{"compound": "alpha-gallium oxide", "method": "DFT-LDA", "remark": "doubtful: it includes the strain energy of another functional's geometry", "structural energy difference relative to the C2/m form [meV/atom]": 0.76}
{"compound": "bismuth diselenide (BiSe₂)", "space_group": "P6₃/mmc", "method": "PET-MAD-S 1.6 (machine-learned potential)", "remark": "doubtful: it includes the strain energy of another functional's geometry", "structural energy difference relative to the C2/m form [meV/atom]": 269.1}
{"compound": "geikielite (MgTiO3)", "space_group": "R-3", "method": "DFT (PBEsol)", "structural energy difference relative to the C2/m form [meV/atom]": -83.78}
{"compound": "ZrTiN2", "space_group": "P4/mmm", "method": "revTPSS", "remark": "doubtful: it includes the strain energy of another functional's geometry", "structural energy difference relative to the C2/m form [meV/atom]": 17.45}